Calculated properties

| Formula | System | Method | Remark | Result |
|---|---|---|---|---|
| the reaction Ir(CH2CHCH2)3* → Ir(CH2CHCH2)2* + CH2CHCH2* on Ir(111) precovered with 7.4 O per nm² | 1.61 nm² cell | rev-vdW-DF2 | this method missed its lab check on clean surfaces' barriers; it binds differently on the clean surface; the clean surface's value is doubtful | transition-state energy relative to that on the clean surface, both referenced to the gas phase 0.22 eV |
| amorphous Ga-Zn oxide (Ga:Zn = 1:2) | O atom (bonded to 1 Ga and 2 Zn; 3.79 Å from the defect) at an O vacancy (charge +2; the missing O was bonded to 1 Ga and 2 Zn; nearest metals Zn at 1.9 Å, Ga at 2.2 Å, Zn at 2.6 Å, Ga at 3.2 Å and Ga at 3.9 Å) | r²SCAN | such values missed their lab check; a learned potential made the glass; includes a lasting rearrangement of the glass; the sign means little, as η is near 1 | ¹⁷O quadrupolar coupling constant C_Q 4.65 MHz; asymmetry ηQ of the quadrupole coupling tensor 0.95 |
| the aqueous cleavage of the Al-O bond of Al(OH)2(H2O)-OAl(OH)2(H2O) (a cluster model of Al2O3) by H2PO4⁻ | 3 further explicit waters, etchant at 1 mol/L, a path on which the metal first binds the new group | ωB97M-V/C-PCM//B3LYP-D4 | this method missed its lab check; the metal has fewer neighbors than in many solids, so may react far more easily than its film; the metal may hold too few waters; ωB97M-V's barriers on metals are below measured ones; forms with a further bridge, which can be much lower, were left out | free energy of activation ΔG_act (25 °C, max. rise from reactants or any prior minimum) 35.6 kJ/mol; log10(k_Eyring/s⁻¹) per bond at 25 °C with 1 mol/L etchant 6.6 |
| lone Cr atom on unsupported monolayer 1H-MoS2 with one S vacancy on the upper face, under 2% in-plane biaxial tension | where it lands from above | r2SCAN+rVV10 | - | Bader effective charge of Cr, positive for electron loss 0.72 e; Hirshfeld magnetic moment of Cr 4.13 μ_B; net spin magnetization 4 μ_B; minimum Cr–Mo separation 2.71 Å |